Calculated properties

## NbNa<sub>3</sub>F<sub>7</sub> (Cm)
r2SCAN shifted to the HSE06 gap results
calculated onset above band gap: 0.07 eV
onset of direct absorption at 10 per μm: 8.09 eV
direct absorption at 589 nm: 0.00 per μm
efficiency of an ideal solar cell 0.5 μm thick by direct absorption: 1.9 %

## HfMnKS<sub>3</sub> (Cmcm)
r2SCAN results
formation energy: -1.51 eV/atom

## C<sub>38</sub>H<sub>36</sub> (P-1)
r2SCAN+rVV10 shifted to the HSE06 gap results
refractive index at 589 nm (at 32° from c): 0.00
refractive index at 589 nm (at 53° from a): 1.63
refractive index at 589 nm (at 42° from b): 2.11

## Pd<sub>6</sub>Si (Cmcm)
r2SCAN results
mean Bader charge (Pd): -0.16 e
mean Bader charge (Si): 0.99 e